- oxygen vacancy with an added hydrogen atom near the interface of orthorhombic HfO2(100) deposited on amorphous SiO2, 0.7 Å from interface 1, on the orthorhombic HfO2 side: DFT (r2SCAN) (remark: one site in one model; a metastable level in HSE06; the passivant doesn't stay bonded at the defect; its depth differs with its charge; the same calculation in HSE06 missed its lab check) CTL (+2/+1) relative to the o-HfO2 VBM 0.93 eV